First-principles data

| Compound | Space group | System | Functional | Result |
|---|---|---|---|---|
| NiPt | R-3m | keeping the RuPt lattice | SevenNet-l3i5 (machine-learned potential) | min. optical phonon freq. at Γ (imag. as negative) 39.36 cm-1 |
| Mn2C | Pnnm | - | DFT (LDA) | DOS within ~0.2 eV of EF 0.747 states/eV per atom; spin polarization around the Fermi energy -2.68 %; largest local spin magnetic moment μ_spin 2.244 μ_B |